Computed values

C16 copper dialuminide by r2SCAN -> net magnetization 0.0 Bohr magnetons per atom
ZnS(110) [F-43m] deposited on La2Zr2O7(110) [Fd-3m] by r2SCAN+rVV10 with HSE06 band edges -> valence band discontinuity ΔE_v (positive if higher in ZnS) 1.49 eV, conduction band discontinuity ΔE_c (positive if higher in ZnS) -0.649 eV
Fm-3m Ag(100) on Pnma CaSnO3(010) by r2SCAN+rVV10 -> shortest interfacial contact distance 2.28 Å, dipole-induced potential shift at the interface -0.278 eV
Pt(100) [Fm-3m] on top of HfO2(10-1) [P2_1/c] by r2SCAN+rVV10 with HSE06 band edges (remark: this method failed a lab check: a barrier's change between two metals on one substrate) -> Schottky barrier to the conduction band 3.04 eV, Schottky barrier to the valence band 2.62 eV; vs experiment: Pt on HfO2: Schottky barrier for electrons 3.3 eV (film, from band gap minus valence band offset, XPS), Schottky barrier for holes 2.8 eV (film, valence band top relative to Pt Fermi level, XPS)
Sr2ZnN2(001) [I4/mmm]/GaP(100) [F-43m] by r2SCAN+rVV10 -> ideal work of separation (W_sep) 1.56 J m-2, shortest interfacial contact distance 1.91 Å, dipole-induced potential shift at the interface -3.02 eV
Al(111) [Fm-3m]/Ru7B3(0001) [P6_3mc] by r2SCAN+rVV10 -> ideal work of separation (W_sep) 4.93 J m-2, shortest interfacial contact distance 2.42 Å, contact potential difference Φ(Al) − Φ(Ru7B3) -0.575 eV
InAs/In0.5Al0.5As0.75Sb0.25 on In0.75Al0.25As(001) by HSE06 with spin–orbit coupling -> conduction band discontinuity ΔE_c (positive if higher in In0.5Al0.5As0.75Sb0.25) 0.720 eV, valence band discontinuity ΔE_v (positive if higher in InAs) 0.0582 eV, computed E_g(InAs) 0.316 eV, computed E_g(In0.5Al0.5As0.75Sb0.25) 1.09 eV
In(101) [I4/mmm]/AgAlS2(101) [I-42d] by r2SCAN+rVV10 (remark: this method failed a lab check: work of separation) -> ideal work of separation (W_sep) 0.839 J m-2
MgS(100) [Fm-3m] deposited on In2S3(001) [I4_1/amd] by r2SCAN+rVV10 with HSE06 band edges -> valence band discontinuity ΔE_v (positive if higher in MgS) 0.235 eV, conduction band discontinuity ΔE_c (positive if higher in MgS) 2.14 eV
Fm-3m NaCl(110) on P63/mmc InGaO3(11-20), fit 2 by r2SCAN+rVV10 with HSE06 band edges -> valence band discontinuity ΔE_v (positive if higher in NaCl) -1.07 eV, conduction band discontinuity ΔE_c (positive if higher in NaCl) 2.32 eV
rhombohedral Al1 Br3 Hg3 Te3 [R3, #146] by HSE06 -> computed direct gap E_g^dir 2.11 eV, bandgap calculated with spin–orbit coupling (SOC) 1.86 eV
InAs(001)/RhGe interface by r2SCAN -> interface energy 0.910 J m-2
amorphous Al0.5Ba0.5O1.07N0.12 on GaN by r2SCAN (remark: a learned potential made the glass) -> mass density of the insulator 4.28 g cm⁻³, ε_∞ of the gate dielectric 3.15
KCl(100) [Fm-3m] deposited on Al2O3(01-12) [R-3c] by r2SCAN+rVV10 with HSE06 band edges -> valence band discontinuity ΔE_v (positive if higher in KCl) -0.472 eV, conduction band discontinuity ΔE_c (positive if higher in KCl) -2.07 eV
rhombohedral Bi1 In1 Mg1 O6 Zn1 [R3, #146] by r2SCAN -> volume 12 Å³ per atom
Li3Sb(110) [Fm-3m] deposited on Si(110) [Fd-3m] by r2SCAN+rVV10 with HSE06 band edges -> valence band discontinuity ΔE_v (positive if higher in Li3Sb) 0.161 eV, conduction band discontinuity ΔE_c (positive if higher in Li3Sb) 0.0738 eV